| compound | symmetry | theory | volume [Å³ per atom] |
|---|---|---|---|
| AgAlLaSr | No. 216 | DFT (r2SCAN) | 29.0 |
| LaMnO6Sb | No. 149 | MS0 | 13.2 |